First-principles data

According to HSE, In6Te2Se7 (Cm) has a calculated smallest direct band-gap energy Eg,dir of 1.76 eV.